| crystal | space group | system | method | remark | surface energy σ [J m⁻²] |
|---|---|---|---|---|---|
| anatase-type iridium dioxide(0 0 1) surface | - | 12.1 Å thick | PBEsol | - | 1.48 |
| IrNiCuAl3(1 1 0) surface | P4mm, #99 | 6.3 Å thick | r2SCAN | doubtful: it includes the strain energy of another functional's geometry | 1.73 |